DFT results

WC predicts that Zn2HgS2Te in Cm has a formation energy of -0.54 eV/atom.

DFT (PBEsol) gives Fe2Ru2Pt4Ni5 in Cm a net magnetic moment of 0.66 μB/atom.

r2SCAN-L gives Sc4Ga3Ge in Pmm2 a density of states within about 0.2 eV of the Fermi level of 0.789 states/eV per atom.

MEAM (force field) predicts that MnNi4 in I4/m has a volume of 11.2 Å³/atom.

r2SCAN+rVV10 gives SnAs4Se7 in P-3m1 a lattice constant a of 3.839 Å, a lattice constant c of 22.16 Å, a density of 5.702 g/cm³, a mean distance to the nearest neighbour of 2.703 Å, a shortest distance from As to its first shell of neighbours of 2.625 Å and a longest distance from As to its first shell of neighbours of 2.829 Å.

r2SCAN meta-GGA gives ordered Zr0.5Ti0.5Ta6W in Fm-3 (+3% uniaxial deformation along [110], cell otherwise fixed) a calculated band gap of 0.00 eV.

DFT (PBEsol) predicts that Au3PS4 in P-43m has a volume of 20.5 Å³/atom.

DFT-LDA gives YbRu3B2 in P6/mmm a calculated band gap of 0.00 eV.

r2SCAN+D3(BJ) gives YZnSn in P63/mmc ((0001) plane strained biaxially by -0.5%) (remark: doubtful) an energy relative to the unstrained cell of 0.460 meV/atom.

MACE-MPA-0+D3(BJ) (machine-learned potential) predicts that CuH4WNTe4 in I-4 has a shear modulus (Hill average) of 10.00 GPa, a Young's modulus (Hill average) of 26.97 GPa, an elastic constant C11 of 39.81 GPa, an elastic constant C12 of 23.54 GPa, an elastic constant C13 of 20.74 GPa and an elastic constant C33 of 61.11 GPa.

rev-vdW-DF2 gives ordered Hf0.5Zr0.5S3 in Pm a formation energy of -1.40 eV/atom.

DFT-LDA predicts that Sb2Se2Te in R-3m (-2% uniaxial strain along [11-20]) has an energy relative to the unstrained cell of 2.221 meV/atom and a uniaxial stress, positive in tension of -1.308 GPa.